Task: estimate the PBE0-D3(BJ)//ωB97X-D3(BJ) result for the gas-phase dissociative electron attachment e⁻ + TiCp(NH2) → TiCp + NH2⁻ (remark: not checked against measurements; a ground state's spin is unsure).
Answer: thermodynamic threshold energy at 0 K 3.60 eV

Q: What does DFT-r2SCAN give for an O atom (bonded to 1 In, 2 Ga and 1 Zn; 3.32 Å from the defect) at interstitial H (charge -1; as a hydroxyl; nearest metals Ga at 2.5 Å, Ga at 2.6 Å, Ga at 2.6 Å, Ga at 2.6 Å and In at 2.6 Å) in amorphous multicomponent oxide with In, Ga and Zn cations in a mole ratio of 1:2:1 (remark: not checked against measurements; a learned potential made the glass; metals trap two of the electrons, and in HSE06 such forms are almost never as stable as charge +1; without the cell's charged background, about 0.2 eV higher per unit of positive charge; with the core hole its sign may differ)?
A: The initial-state O 1s core-level binding energy shift relative to the O average in the defect-free film is -0.04 eV and the initial-state chemical shift of the O 1s XPS binding energy from the same atom's defect-free value is -0.16 eV.

Q: What does r2SCAN+rVV10 on rev-vdW-DF2 geometries give for an ordered monolayer of the phosphonic acid C6H7O3P (R-PO(OH)2 → RPO3* + H2, R = phenyl) on clean Mo(110) (packing density 4.09 molecules/nm², 2 per supercell) (remark: this kind of calculation missed its lab check; such changes were mostly too negative)?
A: The overlayer-induced change in work function ΔW is -1.70 eV.

Q: What does HSE06-D3(BJ)//r2SCAN+rVV10 give for the reaction PH3(g) + H* → PH2* + H2(g) (exchange with a surface group; the molecule's H atom bonds to the surface group's H atom, and the rest of the molecule stays on the surface) at a surface P atom on In$_{0.5}$Ga$_{0.5}$P(001) 2×2 surface under H coverage (one hydrogen bonded to each dimer, in-plane cell area 1.28 nm²) (remark: not checked against measurements; one random arrangement of the alloy)?
A: The E$_{ads}$ of the unreacted molecule (negative = bound) is -0.48 eV, the reaction energy after desorption of the gaseous product, relative to the separated reactants is 0.51 eV, the energy of reaction from isolated reactants to adsorbed products, before any product desorbs is 0.45 eV and the ΔE$_{des}$ of the gaseous product is 0.06 eV.